{"formula": "α-cristobalite SiO2(101) slab bearing 4.9 single silanols (≡Si-OH) per square nanometer of surface", "case": "band of the wag of SiH2 bonded to N and O (mixed with the C-C stretch of CH3 bonded to C; one mode per cell) at the reacting site after the step O-SiMe3* + SiH2(NEt2)2 → O-SiH2(NEt2)* + SiMe3(NEt2) (earlier: SiMe3(NMe2) binds at O-H and loses NMe2 as HNMe2), simulation cell of 1.6 nm²", "xc": "rev-vdW-DF2", "remark": "such values missed their lab check in r2SCAN+rVV10; the product may have lower forms", "harmonic wavenumber [cm-1]": 899}